According to BLYP, a (100)-oriented Co₂MoPt surface (space group I-4m2, tetragonal) (thickness t = 7.3 Å) has a density of states within about 0.2 eV of the Fermi energy of 1.395 states/eV per atom, a spin polarisation near the Fermi level of -30.36 % and a maximum local spin moment of 1.551 Bohr magnetons.

According to HSE12, a (11-20)-oriented dipotassium ditelluride surface (space group P6₃/mmc, hexagonal) (thickness t = 5.6 Å) has a theoretical direct band gap of 2.154 eV.

At the r2SCAN meta-GGA level, N substituting for O (site 1 of 2) in Mn2FeMoO6 (space group R3) (1 in 24) (remark: doubtful: the cell isn't fully relaxed) shows an energy of substitution of 2.5 eV.

At the WC level, the neutral Se vacancy in Pd₅SeSn (space group P4/mmm, tetragonal) (28-site supercell, all Δμ = 0 relative to the elemental phases) (remark: doubtful: it includes the strain energy of another functional's geometry) shows an E_f of 1.6 eV.

At the rVV10 level, Ta4WTe10 (space group Cm) shows a density of states within about 0.4 eV of the Fermi energy of 0.632 states/eV per atom.

According to TM, Hf-site Zr in Co₇Ge₆Hf₄ (space group Im-3m, cubic) (1 in every 8 substituted) (remark: doubtful: it includes the strain energy of another functional's geometry) has an energy of substitution of -0.1 eV.

According to HSE06 hybrid DFT, P-site S in CeP₂Ru₂ (space group I4/mmm, tetragonal) (1 in every 10 substituted) has a density of states within about 0.4 eV of the Fermi energy of 0.390 states/eV per atom.

At the HSE06 hybrid DFT level, a (110)-oriented AsRhTi surface (space group F-43m, cubic) (thickness t = 6.2 Å) shows a theoretical bandgap energy of 0.3 eV.

At the DFT (PBEsol) level, Sr substituting for Mg in MgW2O6 (space group Pmn21) (1 in 4) (remark: doubtful: this method may have relaxed the cell to another structure than the given one) shows an energy of substitution of -1.3 eV.

According to DFT (PBEsol), a (100)-oriented barium metaniobate surface (space group Pbam, orthorhombic) (thickness t = 12.1 Å) has an ionization potential of 5.9 eV.

At the DFT (PBEsol) level, Au₄GeO₆Si (space group P1, triclinic) (remark: doubtful) shows a directional harmonic mean hole mass ⟨1/m_h*⟩⁻¹ of 1.132 m_e.

At the r2SCAN meta-GGA level, a (001)-oriented C₃Hf₂Nb₂ surface (space group C2/m, monoclinic) (thickness t = 5.3 Å) shows a workfunction of 3.6 eV.

At the HSE06 hybrid DFT level, the neutral Sc vacancy (site 2 of 2) in LaSc₆Y (space group P-6m2, hexagonal) (24-atom host supercell) shows a density of states within about 0.4 eV of the Fermi energy of 1.187 states/eV per atom.

At the r2SCAN meta-GGA level, the neutral Cu vacancy (site 1 of 2) in Ag₃Cu₄ (space group R3, rhombohedral) (28-atom host supercell) shows an average outward movement of the atoms coordinating the defect site of -0.002 angstrom and a maximum displacement of a host atom from its unrelaxed position of 0.065 angstrom.

According to HSE06 hybrid DFT, neutral K on the Cs site (site 3 of 3) in Ag₂Cs₃KSb₂ (space group Pm, monoclinic) (32-site supercell, all Δμ = 0 relative to the elemental phases) has an E_f of 0.1 eV.

At the r2SCAN meta-GGA level, a (11-20)-oriented Al₃AsGaSb₃ surface (space group P3m1, trigonal) (thickness t = 6.4 Å) shows a surface energy per unit area of 0.6 J m-2.